{"compound": "pristine Ru(0001) against a methylated amorphous SiO2 model of SiOCH bearing 2.8 Si-CH3 and 1.4 OH groups per nm²", "system": "initial uptake of tricarbonyl(trimethylenemethane)ruthenium after the inhibitor 1,3-dimethylimidazol-2-ylidene (100 Pa; a layer with a one-molecule gap in each cell wherever it stays), precursor partial pressure 10 Pa", "method": "transition-state theory on optB88-vdW//r2SCAN+rVV10 (no better than guessing on published processes)", "remark": "r2SCAN+rVV10 missed its lab check on sticking probabilities; first steps on ideal surfaces, not a film's selectivity; one patch of a glass that a learned potential made; the limits are for a further step that takes 1 s or no time; the slab may have a lower form; this approach missed its lab check on selectivity; uptake on Ru(0001) is rough; uptake on SiOCH may be too low", "lower bound on the uptake rate on Ru(0001) relative to that on SiOCH at 250 °C, as log10": 0.3, "lower bound on the uptake rate on Ru(0001) relative to that on SiOCH at 350 °C, as log10": 0.2, "upper limit of the log10 uptake-rate ratio Ru(0001)/SiOCH at 250 °C": 2.0, "upper limit of the log10 uptake-rate ratio Ru(0001)/SiOCH at 350 °C": 3.7}